DFT results

When Mg3Mn2O8 in Cmce, #64 is calculated with r²SCAN+U, the incompressibility is 122 GPa.

We ran r²SCAN on DySnGe in Cmcm, #63 and found that its incompressibility is 72 GPa.